Simulation summary

With PBEsol, we obtain for the (10-11) surface of CaNi3B2 (P6/mmm) (no spin) a specific surface energy of 1.81 J m-2.

With r²SCAN, we obtain for an E-phase TiNiSi(112) slab (no spin) a specific surface energy of 2.37 J m-2.

With r2SCAN+rVV10, we obtain for the (110) surface of Pt9Si2As6 (Fm-3m) a specific surface energy of 1.18 J m-2.

With r²SCAN, we obtain for a LiCoC4O4(100) slab (P-43m) (no spin) a specific surface energy of 0.17 J m-2.

With r²SCAN, we obtain for an YZr11N16(20-1) slab (Pm) a specific surface energy of 1.72 J m-2.

Calculations on a BiRu2O6(0001) slab (P-31m) with r²SCAN yield a specific surface energy of 0.66 J m-2.

With optB86b-vdW, we obtain for a Ta2Te3(20-1) slab (C2/m) a specific surface energy of 0.20 J m-2.

With r²SCAN, we obtain for a BaLaAlTiO6(010) slab (Pmmm) a specific surface energy of 1.39 J m-2.